* TaRu7 (P-6m2): DFT (r2SCAN) L* value 87, a* -1, b* coordinate in CIELAB colour space 2, chroma in the CIE L*a*b* colour space 2
* Ti2In2C (R-3m): DFT (r2SCAN) L* value 79, a* 1, b* coordinate in CIELAB colour space 0.00, chroma in the CIE L*a*b* colour space 1
* Ti2Co (Cmcm): DFT (r2SCAN) L* value 79, a* 2, b* coordinate in CIELAB colour space 1, chroma in the CIE L*a*b* colour space 2
* La2YAg6 (P6/mmm): DFT (r2SCAN) L* value 83, a* 0.00, b* coordinate in CIELAB colour space 12, chroma in the CIE L*a*b* colour space 12
* Co2PtSe6 (C2/m): r2SCAN+rVV10 L* value 73, a* -2, b* coordinate in CIELAB colour space 1, chroma in the CIE L*a*b* colour space 2
* Sr3AuAl3Si2 (P-62m): DFT (r2SCAN) L* value 81, a* -2, b* coordinate in CIELAB colour space 5, chroma in the CIE L*a*b* colour space 5
* Y2GaBi (Cmcm): r2SCAN+rVV10 L* value 72, a* -1, b* coordinate in CIELAB colour space 4, chroma in the CIE L*a*b* colour space 4
* CaMgGa2 (P4/mmm): DFT (r2SCAN) L* value 89, a* 0.00, b* coordinate in CIELAB colour space 19, chroma in the CIE L*a*b* colour space 19
* Sc3Mg2Ni3 (P63/mcm): DFT (r2SCAN) L* value 79, a* 3, b* coordinate in CIELAB colour space 2, chroma in the CIE L*a*b* colour space 3
* Ba2Pd4GeAs3 (P-4m2): DFT (r2SCAN) L* value 77, a* 1, b* coordinate in CIELAB colour space 36, chroma in the CIE L*a*b* colour space 36
* Rh2CdGa (P4/mmm): DFT (r2SCAN) L* value 78, a* -1, b* coordinate in CIELAB colour space 1, chroma in the CIE L*a*b* colour space 1
* Ni6Zn5In (Immm): DFT (r2SCAN) L* value 79, a* 2, b* coordinate in CIELAB colour space 17, chroma in the CIE L*a*b* colour space 17
* Pt2AuZn3 (P4/mmm): DFT (r2SCAN) L* value 82, a* 6, b* coordinate in CIELAB colour space 11, chroma in the CIE L*a*b* colour space 12
* Ba2MgZnBi4 (I-4m2): r2SCAN+rVV10 L* value 66, a* -1, b* coordinate in CIELAB colour space -11, chroma in the CIE L*a*b* colour space 11
* Ca3PtGa3Si2 (P-62m): DFT (r2SCAN) L* value 79, a* -3, b* coordinate in CIELAB colour space 0.00, chroma in the CIE L*a*b* colour space 3
* TiHg (P4/mmm): DFT (r2SCAN) L* value 76, a* -2, b* coordinate in CIELAB colour space 5, chroma in the CIE L*a*b* colour space 5